PBEsol run on ScHf5N5 (space group P-1), C(N) (site 2 of 3), site fraction 1/15 finished: average DOS within approximately ±0.4 eV of the Fermi level = 0.309 states/eV per atom
r²SCAN+D3(BJ) run on BaSb2Al2O7 (space group R32), Ga(Al), site fraction 1/8 (remark: doubtful: it includes the strain energy of another functional's geometry) finished: substitution energy E_sub = 3.25 eV
r²SCAN+D3(BJ) run on WMoSe2Te2 (space group Cm), sheet, 3 layers (remark: doubtful) finished: conduction band minimum below the vacuum level = 3.91 eV
PBEsol run on Sr3CaAu8Al4 (space group Imm2) finished: ΔEf = -0.64 eV/atom
PBEsol run on MgZr2N (space group R3m) finished: average DOS within approximately ±0.2 eV of the Fermi level = 0.695 states/eV per atom, mean Fermi speed = 3.243 10⁵ m/s, shear modulus (VRH average) = 51.77 GPa, Young's modulus E in the Hill approximation = 132.3 GPa, single-crystal elastic constant C11 = 189.5 GPa, single-crystal elastic constant C12 = 52.10 GPa
r²SCAN+rVV10 run on ZrSn2S4Se2 (space group C2/m), 2D form, layer count 1 finished: ΔEf = -0.86 eV/atom
PBEsol run on Li3Ba3SbBi2 (space group P-62m) finished: ΔEf = -0.85 eV/atom
PBEsol run on Ta3Mo2Rh, (010) thin film, thickness ≈ 13 Å, indexed as {110} in the underlying cubic cell, Cr substituted for the outermost Mo finished: average DOS within approximately ±0.2 eV of the Fermi level = 0.871 states/eV per atom, spin polarization near the Fermi level = -12.14 %, maximum site-projected spin moment = 1.204 Bohr magnetons
HISS run on Y2Sc4Sn3O2 (space group I4/mmm) finished: calculated band-gap energy = 0.00 eV
HSE06 run on ZrNiSi (11-20) surface (space group P63mc), 6.0 Å slab (remark: doubtful: the cells may differ in a second way, such as a distortion that only some of them made, so their differences needn't come from the stated change) finished: average DOS within approximately ±0.2 eV of the Fermi level = 0.438 states/eV per atom
HSE06 run on PdAu7Ag4 (space group P-1), neutral Ag-on-Au antisite (site 4 of 4), 24-atom cell, from the pure elements (remark: doubtful: it includes the strain energy of another functional's geometry) finished: ΔEf = -0.04 eV
r²SCAN+SOC run on RuRh2Pt6 (010) surface (space group C2/m), 5.8 Å slab finished: calculated band-gap energy = 0.00 eV
WC run on Nb4Pt (100) surface (space group Fmmm), 6.9 Å slab finished: average DOS within approximately ±0.2 eV of the Fermi level = 1.409 states/eV per atom
LDA run on Cd4SSe3 (space group P3m1), neutral S vacancy (site 1 of 2), 48-atom cell, from the pure elements (remark: doubtful: it includes the strain energy of another functional's geometry) finished: ΔEf = 3.30 eV
r2SCAN run on Sc8AgGa2 (110) surface (space group C2/m), 8.9 Å slab finished: average DOS within approximately ±0.2 eV of the Fermi level = 1.290 states/eV per atom
PBEsol run on Sr2LaCoMnO7 (space group I4mm), F(O) (next to 1 Co and 1 Mn), site fraction 1/28 finished: lattice parameter a = 3.803 Å, c-axis length = 19.83 Å, average distance from the dopant site to its 2 nearest neighbors = 2.046 Å, change in average atomic volume = 0.693 %